When Mn2Cu3O3F3 (P1, no. 1) is calculated with r²SCAN, the net magnetic moment is 0.0 μB per atom.
When GaMg2Yb3 (P-3m1, no. 164) is calculated with r²SCAN, the net magnetic moment is 0.0 μB per atom.
We ran r2SCAN+rVV10 on Hf2BiS (P-3m1) and found that its net magnetic moment is 0.0 μB per atom.
We ran r2SCAN+rVV10 on NiTaTe (P21/m) and found that its net magnetic moment is 0.0 μB per atom.
We ran HSE06+D3 on PI3 (P6_3, no. 173) and found that its net magnetic moment is 0.0 μB per atom.
When Ir3La7 (P6_3mc, no. 186) is calculated with GGA-PBE, the net magnetic moment is 0.0 μB per atom.
When Zn3Mo (Pm-3m, no. 221) is calculated with r²SCAN, the net magnetic moment is 0.0 μB per atom.
We ran r²SCAN on MgSrLi5N3 (R3m, no. 160) and found that its net magnetic moment is 0.0 μB per atom.
When Gd2Ba7O10 (R-3m, no. 166) is calculated with HSE, the net magnetic moment is 0.0 μB per atom.
We ran r²SCAN on HfRhGa5 (P4/mmm) and found that its net magnetic moment is 0.0 μB per atom.
When RaS (Fm-3m) is calculated with GGA-PBE, the net magnetic moment is 0.0 μB per atom.
We ran HSE on GaDyO3 (Pnma, no. 62) (remark: 4f moments left out) and found that its net magnetic moment is 0.0 μB per atom.